Computed values

Fe3ZnCd2 (P4/mmm, #123) by TASK -> density of states N(E) averaged over approximately EF ± 0.2 eV 0.470 states/eV per atom, spin polarization near the Fermi level -49.79 %, highest spin moment of any atom 3.073 μB
CuAg4Zn4 (I4/mmm, #139), using the AuAg4Zn4 cell parameters by HSE06 -> density of states N(E) averaged over approximately EF ± 0.2 eV 0.261 states/eV per atom
ZrNi2Sn (P63/mmc, #194), using the ZrNi2Ge cell parameters by vdW-DF-cx -> density of states N(E) averaged over approximately EF ± 0.2 eV 0.724 states/eV per atom
NbW2Ge2Si4 (Fmm2, #42), -2.25% strain applied along the [010] axis by r2SCAN+D3(BJ) -> density of states N(E) averaged over approximately EF ± 0.2 eV 0.269 states/eV per atom
Ti2WAl2 (C2/m, #12), +2.4% biaxial (001) strain at constant perpendicular cell length by optB88-vdW -> density of states N(E) averaged over approximately EF ± 0.2 eV 0.786 states/eV per atom
Co4ZnIn3 (P4/mmm, #123) by BEEF-vdW -> density of states N(E) averaged over approximately EF ± 0.2 eV 0.703 states/eV per atom
Gd3S2F4 (I4/mmm, #139), -3% strain applied along the [001] axis by HSEsol -> density of states N(E) averaged over approximately EF ± 0.2 eV 0.185 states/eV per atom, spin polarization near the Fermi level 59.41 %, highest spin moment of any atom 7.019 μB, strain energy Es 5.852 meV per atom, uniaxial normal stress (compression negative) -3.971 GPa
InGa3BSb5 (R3m) by r2SCAN -> density of states N(E) averaged over approximately EF ± 0.2 eV 0.048 states/eV per atom
TaRe2Ga (P4/mmm, #123), using the TaMn2Ga cell parameters by PBEsol -> density of states N(E) averaged over approximately EF ± 0.2 eV 0.675 states/eV per atom, mean carrier speed at the Fermi energy 5.309 10⁵ m/s
Ru2CoNiAl4 (P4mm, #99) by PBEsol -> density of states N(E) averaged over approximately EF ± 0.2 eV 0.557 states/eV per atom, polycrystalline shear modulus in the Voigt-Reuss-Hill approximation 109.8 GPa, Young's modulus E in the Hill approximation 278.0 GPa, second-order elastic constant C11 300.3 GPa, second-order elastic constant C12 152.1 GPa, second-order elastic constant C13 135.3 GPa
CuSnS3 (P21/m, #11) by r2SCAN+rVV10 -> density of states N(E) averaged over approximately EF ± 0.2 eV 0.307 states/eV per atom
A15 Nb3Au by PBEsol+SOC -> density of states N(E) averaged over approximately EF ± 0.2 eV 1.462 states/eV per atom